Simulation summary

PBEsol+DMFT gives NbPd4 (I4/m, #87) a largest lasting moment of a d shell in the paramagnet of 0.170 μB, a largest instantaneous moment of a d shell of 1.753 μB and a mass enhancement of the quasiparticles of 1.107.
GGA-PBEsol predicts that LaIrPdSb2 (P4/nmm, #129) has a calculated band gap of 0.00 eV.
HSE06 predicts that CrMnAsP (Pm) (1 + 1 superlattice) (remark: doubtful: it relaxed to a cell whose proportions differ from the given one's by over 8%) has a formation energy of -0.44 eV per atom.
r2SCAN+D3(BJ) predicts that a sheet of tantalum(IV) selenide has a formation energy of -0.80 eV per atom.
PBEsol+SOC gives Mn2Fe4SnSi (P4/mmm, #123) (superlattice with 1/1 periodicity) a density of states within about 0.4 eV of the Fermi level of 0.890 states/eV per atom, a largest spin moment on one atom of 2.914 μB and a largest orbital moment on one atom, in size of 0.023 μB.
PET-MAD-S 1.6 (machine-learned potential) gives Pb3SeSI2 (Cm, #8) (superlattice with 1/1 periodicity) a formation energy of -0.79 eV per atom.
HSE06 gives Mn2CoIrPt4 (P4/mmm) (2 + 2 superlattice) (remark: not the ground state) a density of states within about 0.4 eV of the Fermi level of 0.421 states/eV per atom, a spin polarisation near the Fermi level of -4.88 % and a largest spin moment on one atom of 4.219 μB.
HISS gives MoWFe2Pt4 (P4/mmm, #123) (superlattice with 2/2 periodicity) a density of states within about 0.4 eV of the Fermi level of 0.319 states/eV per atom, a spin polarisation near the Fermi level of -6.56 % and a largest spin moment on one atom of 3.427 μB.
MACE-MPA-0 (machine-learned potential) predicts that BaSrNi2S6 (P-3m1) (2 + 2 superlattice) has a formation energy of -0.89 eV per atom.
PET-OMat-S (machine-learned potential) predicts that W8CoNi (P4/n) (2 + 2 superlattice) has a formation energy of 0.20 eV per atom.
GGA-PBEsol predicts that DyCuOTe (P4/nmm, #129) has a density of 8.382 g/cm³, a mean distance to the nearest neighbour of 2.431 Å, a lattice constant a of 3.960 Å, a lattice constant c of 9.339 Å and a mean distance from Te to its 4 nearest neighbours of 2.616 Å.
r2SCAN+rVV10 predicts that W2BC2 (Imm2) has a density of states within about 0.4 eV of the Fermi level of 0.405 states/eV per atom.